1. alpha-elemental boron in R-3m, rhombohedral, +3.6% shear strain between [1-100] and [0001]: DFT-PBEsol (remark: without LO-TO splitting) top zone-centre optical mode 1196 cm⁻¹